According to HSE06 hybrid DFT, AuSnIrSe3 [Cmcm] has a theoretical band gap of 0.00 eV.
At the r2SCAN meta-GGA level, ScIr3B4 [P63/m] shows a permittivity at 633 nm (ε1) of 21 and a permittivity at 633 nm (ε2) of 22.
At the r2SCAN meta-GGA level, Rb2CaPbF6 [Fm-3m] shows a field gradient Vzz (Rb) of 0.00 ×10²¹ V/m², a field gradient Vzz (Ca) of 0.00 ×10²¹ V/m², a field gradient Vzz (Pb) of 0.00 ×10²¹ V/m², a field gradient Vzz (F) of 1.59 ×10²¹ V/m² and a field gradient's asymmetry (F) of 0.00.
At the r²SCAN+U+rVV10 level, rubidium nickel tribromide [P63/mmc] shows a bulk modulus of 21 GPa.